First-principles data

compound, system, functional, remark, segregation energy from an interstitial site in bulk Ta (negative if bound) (most stable site) [eV]
N at the Ta Σ3 (111) symmetric tilt GB with [1-10] tilt axis (bcc), one segregated atom for every 0.76 nm² of boundary, DFT (r2SCAN), this method missed its lab check, -0.67